* MgO (space group Fm-3m), Ti on Mg's site next to interstitial H, charge 0, spin 1/2, about Cs symmetry, nucleus: H with 1 Ti at 1.62 Å and 3 Mg at 1.84 to 1.88 Å, part of the defect, 1.62 Å from the atom with the most spin: HSE ¹H isotropic hyperfine coupling constant -59.3 MHz, T(¹H) (A∥ = A_iso + 2T) 14.8 MHz, site spin magnetisation (Voronoi-cell integration) 0.008 electrons, net s-electron spin within the atom's projector augmented-wave sphere -0.015 electrons, local p-channel spin population (PAW-sphere projection) 0.001 electrons